{"compound": "the aqueous equilibrium [VO(H2O)5]²⁺ + H3SiO4⁻ ⇌ [VO(H3SiO4)(H2O)4]⁺ + H2O", "system": "ligand, in any protonation state: silicate", "method": "ωB97M-V/C-PCM//B3LYP-D4 with no outer waters", "remark": "the same calculation in ωB97M-V/SMD missed its lab check", "lg K for complex formation at 25 °C": 26.3}
{"compound": "the reaction SiCH3* → CH3* + Si* on Al/Cu-terminated θ-CuAl2(101)", "method": "RPBE//rev-vdW-DF2", "barrier height from the adsorbed reactant to the transition state [eV]": 1.09}
{"compound": "rutile titanium dioxide", "system": "Ag incorporated on the Ti sublattice (Ag_{Ti}), charge 0, spin 1/2, about D2h symmetry, nucleus: Ti with 6 O at 1.92 to 2.02 Å, 2.97 Å from the atom with the most spin, mean of 2 alike", "method": "r²SCAN on HSE06 geometries", "remark": "this charge is never the stable one", "spin density integrated over the atom's Voronoi cell [electrons]": 0.010}
{"compound": "gaseous SbPhCl2", "system": "name: dichloro(phenyl)antimony", "method": "G0W0@ωB97X-D3(BJ)//ωB97X-D3(BJ)", "remark": "not checked against measurements", "E_B of occupied level 14 (numbered from the HOMO, degenerate levels grouped) [eV]": 18.2, "E_B of occupied level 15 (numbered from the HOMO, degenerate levels grouped) [eV]": 19.9, "E_B of occupied level 16 (numbered from the HOMO, degenerate levels grouped) [eV]": 23.8, "E_B of occupied level 17 (numbered from the HOMO, degenerate levels grouped) [eV]": 24.5, "E_B of occupied level 18 (numbered from the HOMO, degenerate levels grouped) [eV]": 25.2, "E_B of occupied level 19 (numbered from the HOMO, degenerate levels grouped) [eV]": 26.7}
{"compound": "product complex for the gas-phase ligand-exchange reaction WOF4 + Al(CH3)2Cl → WOClF3 + Al(CH3)2F", "system": "multiplicity = 1", "method": "ωB97X-V", "distance between the W and F atoms whose bond is broken in the reaction [angstrom]": 2.19, "MBO of the W–F bond that breaks in the reaction": 0.33, "distance between the Al and Cl atoms whose bond is broken in the reaction [angstrom]": 4.81, "MBO of the Al–Cl bond that breaks in the reaction": 0.00, "tungsten–chlorine distance for the bond that the reaction forms [angstrom]": 2.24, "Mayer bond order (MBO) of the W–Cl bond created during the reaction": 1.19}
{"compound": "five-coordinate site of ScF3(100)", "system": "reaction Sc* + 3 F* + 3 iPrOH(g) → Sc vacancy + Sc(OiPr)3(g) + 3 HF(g) at a top Sc atom (originally bonded to 5 F), surface unit cell of 1.62 nm²", "method": "ωB97M-V//r²SCAN+rVV10", "remark": "r2SCAN+rVV10 missed its lab check on which materials etch; includes a rearrangement of the surface; the vacancy's form may be peculiar to r2SCAN+rVV10", "net reaction energy per atom removed [eV]": 7.01}
{"compound": "In-Ga-Zn oxide (amorphous, 1:1:4 metal atomic ratio)", "system": "O atom (bonded to 1 In, 1 Ga and 2 Zn; 3.64 Å from the defect) at an O vacancy (charge +2; the missing O was bonded to 1 In, 1 Ga and 2 Zn; nearest metals Zn at 2.1 Å, Zn at 2.3 Å, Ga at 2.3 Å, In at 2.6 Å and Ga at 2.9 Å)", "method": "r2SCAN", "remark": "not checked against measurements; a learned potential made the glass; without the cell's charged background, about 0.2 eV higher per unit of positive charge; with the core hole its sign may differ", "initial-state ΔBE(O 1s) vs. the O mean in the defect-free film [eV]": 0.60, "defect-induced initial-state shift in the O 1s binding energy of the same atom [eV]": 0.10}
{"compound": "initially bare InP(110), after adsorbing 8.2 Br per nm²", "system": "1.47 nm² cell", "method": "r²SCAN+rVV10", "remark": "a rebuilt layer, which a real surface needn't reach", "no. of broken back bonds (whole cell)": 6}
{"compound": "gas-phase protolysis Co(Me-amd)2 + HI → Co(Me-amd)I + HMe-amd", "system": "HMe-amd: N,N'-dimethylacetamidine, Me-amd: N,N'-dimethylacetamidinate", "method": "ωB97X-D3(BJ)", "d(Co–I) of the new bond in the first product [angstrom]": 2.46, "Co-I Mayer BO (bond formed, product 1)": 1.07, "Hirshfeld charge q(Co) in the first product [e]": 0.34, "length of the new hydrogen–nitrogen bond in the second reaction product [angstrom]": 1.00, "Mayer bond order of the new H-N bond in the second product": 0.97}
{"compound": "o-hafnium oxide", "space_group": "Pca21, no. 29", "system": "C-La pair (C_{O}–La_{Hf}), q = -1, 4-coordinate O site, point group C1", "method": "RPBE at r²SCAN's lattice", "C–O bond length at the defect [angstrom]": 1.582}
{"compound": "diamond(001)-2x1, H-covered except at the site", "system": "reaction H(g) + SiH3* → SiH2* + H2(g) (abstraction by a radical) at a surface C atom, C-H at a neighbouring site, 1.01 nm² periodic surface cell", "method": "ωB97M-V//r²SCAN+rVV10", "remark": "not checked against measurements", "adsorption energy before reaction (negative if bound) [eV]": 0.06, "overall reaction energy, from separated reactants to separated products [eV]": -0.51, "reaction energy from separated reactants to adsorbed products, before desorption [eV]": -0.57, "energy needed to release the adsorbed product into the gas phase [eV]": 0.06}
{"compound": "Ga substituting for As near the interface of Al2O3 with the cation-terminated In0.5Ga0.5As(001) surface", "system": "Al2O3 on the lower cation-terminated (001) side of In0.5Ga0.5As, interface 2, site 4.7 Å into the In0.5Ga0.5As with a coordination shell of 2 Ga and 2 In", "method": "HSE06", "remark": "one site in one model; one charge is only metastable; this method missed its lab check", "E(-1/-2) − E_V, with E_V of In0.5Ga0.5As [eV]": 0.72, "E_C − E_t (-1/-2, In0.5Ga0.5As) [eV]": -0.20, "E(-1/-2) − E_V, with E_V of amorphous Al2O3 [eV]": 2.62, "(-1/-2) charge transition level below the CBM of amorphous Al2O3 [eV]": 2.81}
{"compound": "alpha-alumina", "system": "N at an interstitial site (N_{i}), net magnetization 1 μB (q = 0), 0 μB (q = -1), metastable geometry for q = -1", "method": "HSE06", "configuration coordinate displacement ΔQ for the 0/-1 transition [amu^½ Å]": 1.67, "largest atomic displacement between the 0 and -1 charge states [angstrom]": 0.24}
{"compound": "bare monoclinic ZrO2(-111)", "system": "surface Zr atom (bonded to 6 O, and to Cl of the adsorbate; 1.3 Å below the adsorbate-free surface's top heavy atom; one of 4 alike) beside reacted GeCl4 (split into Cl3Ge (on O and Zr) and Cl (on Zr)), coverage 0.75 per nm²", "method": "r²SCAN ΔSCF on r²SCAN+rVV10 geometries", "remark": "its lab check passed, but had no case like this; its calibration, in a metal, may not carry over; other products may be lower; less sure for a transition metal in a compound", "E_B(Zr 3d5/2) (adsorbate-free surface E_vac = 0, calibrated to one experimental line) [eV]": 186.79}
{"compound": "monolayer PtS2 on a polar monolayer of α-In2Se3-type Ga2Te3", "system": "2×2 on √3×√3 cells, rotated by 30°, the polar layer strained to fit, the polar layer's dipole towards PtS2, which lies on its fourfold side", "method": "r²SCAN+rVV10", "remark": "not checked against measurements; rough, as the gap is nearly or fully closed", "valence band maximum relative to the vacuum above (at 0.47 of the way from Γ to K in the supercell's folded zone) [eV]": -4.696, "proportion of the valence-band-edge state localised in layer 1 from the bottom [%]": 100, "proportion of the valence-band-edge state localised in layer 2 from the bottom [%]": 0.00, "E_CBM relative to the upper vacuum level, at M in the supercell's folded zone [eV]": -4.644, "CBM weight on layer 1 from the bottom [%]": 4, "CBM weight on layer 2 from the bottom [%]": 96}
{"compound": "IrSi", "space_group": "Pnma", "system": "Ru migration by the vacancy mechanism, on Ir's site, paired with a vacancy of Ir, axes b < a < c, rich limits set by the pure elements or spontaneous vacancies, ignoring other compounds", "method": "optB86b-vdW on r²SCAN geometries", "remark": "the same calculation in r2SCAN missed its lab check; an upper bound; diffusion in real samples may be far faster", "activation energy for diffusion including vacancy formation in the iridium-rich limit [eV]": 4.20, "activation energy for diffusion including vacancy formation in the silicon-rich limit [eV]": 2.91}